Calculated properties

| Crystal | Space group | Functional | Remark | Result |
|---|---|---|---|---|
| CdGe2ZnO4 | Pm | MACE-MPA-0 (machine-learned potential) | doubtful: the cell is unstable against strain in DFT | Hill-averaged shear modulus GH 17.91 GPa; aggregate Young's modulus Y (VRH) 46.29 GPa; VRH Poisson's ratio 0.292; longitudinal sound speed in the polycrystalline material 3.464 km s⁻¹; transverse wave speed cT in a polycrystalline solid 1.876 km s⁻¹; elastic Debye temperature θD 248.5 K |
| AlIn5Sb6 | Pmm2 | PET-OMAD-S (machine-learned potential) | - | Hill-averaged shear modulus GH 21.23 GPa; aggregate Young's modulus Y (VRH) 54.57 GPa; VRH Poisson's ratio 0.285; Vickers hardness HV from an empirical formula 3.206 GPa; longitudinal sound speed in the polycrystalline material 3.590 km s⁻¹; transverse wave speed cT in a polycrystalline solid 1.968 km s⁻¹ |
| Po3TeCl4 | Cm | LDA | doubtful: it relaxed to a cell whose proportions differ from the given one's by over 8% | Hill-averaged shear modulus GH 13.78 GPa; aggregate Young's modulus Y (VRH) 34.06 GPa; ω_max(Γ) of the simulation cell 206.9 cm⁻¹; enthalpy of mixing ΔH_mix from the C2/m end members PoCl and TeCl -1.722 meV atom⁻¹; VRH Poisson's ratio 0.235 |
| NiFeIr2 | I-4m2 | PET-OMat-S (machine-learned potential) | - | Hill-averaged shear modulus GH 114.4 GPa; aggregate Young's modulus Y (VRH) 284.9 GPa; C11 277.3 GPa; C12 153.7 GPa; C13 124.2 GPa; C33 317.8 GPa |
| Hg4SSe2Te | Pmm2 | Stillinger-Weber (force field) | - | Hill-averaged shear modulus GH 18.12 GPa; aggregate Young's modulus Y (VRH) 48.70 GPa; VRH Poisson's ratio 0.344; longitudinal sound speed in the polycrystalline material 3.061 km s⁻¹; transverse wave speed cT in a polycrystalline solid 1.493 km s⁻¹; elastic Debye temperature θD 163.3 K |
| Ga2AsBi | I-42d | PET-MAD-S 1.6 (machine-learned potential) | - | Hill-averaged shear modulus GH 32.23 GPa; aggregate Young's modulus Y (VRH) 79.75 GPa; C11 80.47 GPa; C12 34.97 GPa; C13 36.31 GPa; C33 79.22 GPa |
| V2SrO6 | C2/m | PBEsol | - | Hill-averaged shear modulus GH 19.65 GPa; aggregate Young's modulus Y (VRH) 47.39 GPa; VRH Poisson's ratio 0.206; longitudinal sound speed in the polycrystalline material 4.048 km s⁻¹; transverse wave speed cT in a polycrystalline solid 2.464 km s⁻¹ |
| Bi2AuAgCaBa | C2/m | PET-OMat-S (machine-learned potential) | - | Hill-averaged shear modulus GH 19.71 GPa; aggregate Young's modulus Y (VRH) 50.36 GPa; ω_max(Γ) of the simulation cell 163.4 cm⁻¹; enthalpy of mixing ΔH_mix from the P-3m1 end members BaCaAu2Bi2 and BaCaAg2Bi2 2.670 meV atom⁻¹; VRH Poisson's ratio 0.278; longitudinal sound speed in the polycrystalline material 2.795 km s⁻¹ |
| CuAgF6 | R-3 | PBEsol | - | Hill-averaged shear modulus GH 22.85 GPa; aggregate Young's modulus Y (VRH) 52.51 GPa; C11 49.88 GPa; C12 -6.61 GPa; C13 24.20 GPa; C33 72.15 GPa |
| Ru6Nb3TaLa2 | I4mm | PET-OMat-S (machine-learned potential) | - | Hill-averaged shear modulus GH 51.83 GPa; aggregate Young's modulus Y (VRH) 138.9 GPa; ω_max(Γ) of the simulation cell 244.1 cm⁻¹; VRH Poisson's ratio 0.340; longitudinal sound speed in the polycrystalline material 4.584 km s⁻¹; transverse wave speed cT in a polycrystalline solid 2.259 km s⁻¹ |
| Pb3SnS3Se | R3m | LDA | - | Hill-averaged shear modulus GH 36.60 GPa; aggregate Young's modulus Y (VRH) 91.96 GPa; C11 109.6 GPa; C12 31.37 GPa; C13 47.98 GPa; C33 91.96 GPa |
| AlGaAsSb | R3m | PBEsol | - | Hill-averaged shear modulus GH 32.76 GPa; aggregate Young's modulus Y (VRH) 83.06 GPa; C11 107.1 GPa; C12 39.24 GPa; C13 31.17 GPa; C33 119.6 GPa |
| Cu2TeI2Br4 | P-1 | PET-OMat-S+D3(BJ) (machine-learned potential) | - | Hill-averaged shear modulus GH 8.86 GPa; aggregate Young's modulus Y (VRH) 22.88 GPa; ω_max(Γ) of the simulation cell 201.5 cm⁻¹; enthalpy of mixing ΔH_mix from the R-3 end members Cu2TeBr6 and Cu2TeI6 2.838 meV atom⁻¹; VRH Poisson's ratio 0.292 |
| Pt4S3O | I-42m | PBEsol | - | Hill-averaged shear modulus GH 34.33 GPa; aggregate Young's modulus Y (VRH) 95.94 GPa; ω_max(Γ) of the simulation cell 513.3 cm⁻¹; enthalpy of mixing ΔH_mix from the P42/mmc end members PtS and PtO 14.62 meV atom⁻¹; VRH Poisson's ratio 0.397 |
| Ag2Rb2SeTe | P-6m2 | PET-MAD-S 1.6 (machine-learned potential) | - | Hill-averaged shear modulus GH 15.84 GPa; aggregate Young's modulus Y (VRH) 39.98 GPa; C11 67.01 GPa; C12 28.41 GPa; C13 13.16 GPa; C33 32.15 GPa |
| InGa3As2SbP | Pm | PBEsol | - | Hill-averaged shear modulus GH 34.15 GPa; aggregate Young's modulus Y (VRH) 86.46 GPa; ω_max(Γ) of the simulation cell 317.6 cm⁻¹; enthalpy of mixing ΔH_mix from the Amm2 end members InGa3As2Sb2 and InGa3As2P2 23.97 meV atom⁻¹; VRH Poisson's ratio 0.266; Vickers hardness HV from an empirical formula 5.157 GPa |